Q: What does anisotropic Eliashberg theory in r²SCAN give for SrCu2Si (R-3m)?
A: The Tc within anisotropic Migdal-Eliashberg theory at the r2SCAN level is 0.0 K.

Q: What does Boltzmann equation in r²SCAN give for Zr3NiAl2N (Fd-3m, cubic) (temperature: 300)?
A: The mean fractional phonon linewidth at room temperature from r²SCAN Boltzmann transport calculations is 0.46 % and the off-diagonal share of the lattice thermal conductivity at room temperature from r2SCAN Boltzmann transport is 2.33 %.

Task: estimate the r2SCAN result for stannite-type Cu2ZnSiTe4 (temperature: 300).
Answer: lattice thermal conductivity along the most conductive direction at room temperature (BTE, r2SCAN) 9.23 W m-1 K-1, mean κ_lat at room temperature with no phonon–isotope scattering (r2SCAN phonon BTE) 8.82 W m-1 K-1, τ_4ph⁻¹/τ_tot⁻¹ for heat-carrying modes (r2SCAN-BTE, T = 300 K) 15.2 %, Λ50 at room temperature (phonon BTE, r2SCAN) 141.9 nm, lattice contribution to the thermal conductivity along a at room temperature (Boltzmann transport, r2SCAN functional) 9.23 W m-1 K-1 and r2SCAN lattice thermal conductivity κL in the b direction at room temperature from the phonon Boltzmann equation 9.23 W m-1 K-1

Task: estimate the r2SCAN result for SnSi5 (P-3m1, trigonal).
Answer: shear modulus G 56 GPa and Young's modulus 137 GPa

Task: estimate the Meep, on r²SCAN result for Y4Ir7Ge6 (Im-3m, cubic).
Answer: dense L/S contrast of the mask 95.1 % and best focus (BF) difference between two pitches on the photomask 6.2 nm

Q: What does r²SCAN+rVV10 give for LaIn14As (P4/mmm, tetragonal)?
A: The E_f is -0.22 eV atom⁻¹.

Q: What does isotropic Eliashberg theory in r²SCAN give for Nb2In2N (P63/mmc, hexagonal) (spin-orbit: if heavy)?
A: The superconducting transition temperature from isotropic Eliashberg theory is 10.4 K.

Task: estimate the LDA result for CsGaP2 (P-421m, tetragonal).
Answer: density 4.11 g/cm3 and energy relative to competing phases 21 meV/atom

Task: estimate the HSE06 result for Na2CdGeO4 (Pmn21).
Answer: volume per atom 14.5 A^3/atom

Q: What does r²SCAN, from the Fermi surface give for MgCu4As2 (R-3m, rhombohedral)?
A: The ⟨ħω_p⟩ is 3.78 eV.

Task: estimate the r2SCAN result for the KTlRe2O8(112) surface (I-4, tetragonal).
Answer: γ_surf 0.18 J/m²

Q: What does r2SCAN give for Li5Sr2Mg2O2F9 (P21/m, monoclinic)?
A: The E_f is -3.42 eV atom⁻¹.

Q: What does r2SCAN give for the Ba3Ag4Ga4(114) surface (Immm, orthorhombic)?
A: The γ_surf is 0.60 J/m².

Task: estimate the r²SCAN+rVV10 result for Cu3Sn2Si3P6 (I-43m, cubic).
Answer: E_f -0.15 eV atom⁻¹

Q: What does Boltzmann equation in PET-MAD, on a structure that the potential relaxed and DFT didn't give for K4MgP14 (P-1) (temperature: 300)?
A: The mean relative phonon linewidth at room temperature (BTE, machine-learning potential) is 9.92 %.

Q: What does r²SCAN+rVV10 give for eulytite (bismuth orthosilicate)?
A: The shear modulus G is 58 GPa and the Young's modulus is 137 GPa.

Experimentally, InSe (ε and β) has a band gap of 1.25 eV (298 K, direct, approximate).
Q: What does HSE06 give for InSe (indium monoselenide) (Pnnm, orthorhombic)?
A: The theoretical energy band gap is 1.17 eV.

Task: estimate the r2SCAN result for InAlO2 (Fd-3m, cubic).
Answer: magnetic moment 0.00 μB/atom

Q: What does r²SCANh give for CaHgTi2O6 (Ama2, orthorhombic)?
A: The theoretical energy band gap is 3.36 eV.

Task: estimate the r²SCAN+rVV10 result for PtGeTe (Pca21, orthorhombic).
Answer: shear modulus G 74 GPa and Young's modulus 186 GPa

Q: What does r2SCAN give for the (001) surface of Ag2CdGeS4 (P-42m)?
A: The ionization potential (IP) is 5.15 eV.

Task: estimate the Boltzmann equation in PET-MAD, on a structure that the potential relaxed and DFT didn't result for Li4CuAgSb2 (P-4m2) (temperature: 300).
Answer: Tr(κL)/3 at room temperature (BTE, ML interatomic potential) 2.11 W m-1 K-1, lattice thermal conductivity along the most conductive direction at room temperature from the Boltzmann transport equation with a machine-learned potential 2.24 W m-1 K-1, MLIP-BTE phonon thermal conductivity at room temperature, minimised over all directions 2.04 W m-1 K-1, ratio of largest to smallest principal lattice thermal conductivity at room temperature from the phonon Boltzmann equation with a machine-learnt potential 1.09, directionally averaged lattice thermal conductivity κL of the isotopically pure crystal at room temperature from the phonon BTE with an ML potential 2.12 W m-1 K-1 and mean relative phonon linewidth at room temperature (BTE, machine-learning potential) 4.55 %

Task: estimate the HSE06+D3 result for AgGe2P3 (Cmc21, orthorhombic).
Answer: volume per atom 20.1 A^3/atom

Task: estimate the r2SCAN result for the Si13As9(101) surface (P2/m, monoclinic).
Answer: work function Φ 5.01 eV